Calculated properties

Hf₅Ru₆Sn [Immm, No. 71], neutral point defect V_Ru (14-fold site), 24-atom cell; r2SCAN; density of states within about 0.4 eV of the Fermi level 0.323 states/eV per atom